{"formula": "ScGa2AlO6", "sg": "R3", "case": "-2.25% (0001) biaxial strain", "xc": "DFT-PBEsol", "perpendicular strain ε⊥ along the (0001) normal [%]": 1.817}